Simulation summary

* rhombohedral Nd3AsSe3 (space group R3c, No. 161): PBEsol's bands and phonons, by Fröhlich's formula Fröhlich parameter max(αe, αh) 0.80
* tetragonal KU2S2F4 (space group I4/mmm, No. 139): r²SCAN average volume per atom 17.4 Å^3/atom
* tetragonal RuNbO4 (space group I41md, No. 109): r²SCAN enthalpy of formation -2.13 eV/atom
* W2NiPt3 (space group Pmma): r²SCAN average volume per atom 14.5 Å^3/atom